Simulation summary

monoclinic Ge4 Si3 Sn5 in Cm
functional: DFT (LDA)
formation enthalpy: 0.1 eV/atom

hexagonal Y-Cu-Sn compound YCuSn in P6_3mc
functional: HISS
calculated E_gap: 0.0 eV

triclinic MgBi4O8 (magnesium bismuth oxide) in P-1
functional: PET-OMAD-S+D3(BJ) (machine-learned potential)
remark: without LO-TO splitting
highest phonon wavenumber at q = 0 (without LO–TO splitting): 546 cm⁻¹

orthorhombic Hf2 P2 Se1 Te1 in Imm2
functional: DFT-PBEsol
bulk modulus B_0: 114 GPa

ZrPdNiAl in F-43m
functional: mBEEF
average volume per atom: 15 Å3/atom

rhombohedral CaAl2ZrO6 (calcium aluminum zirconium oxide) in R3
functional: SG4
hole conductivity effective mass (directional harmonic mean): 1.784 mₑ

orthorhombic Nb-Cu compound NbCu in Cmcm
functional: DFT (r2SCAN)
mean density of states in a window of roughly ±0.2 eV centred on E_F: 0.630 states/eV per atom
Drude plasma energy ħω_p averaged over directions: 5.520 eV
direction-averaged ρλ: 9.101 10⁻¹⁶ Ω m²

ScZr2NbO8 in I-4
functional: hybrid DFT (HSE06)
calculated direct band gap: 5.147 eV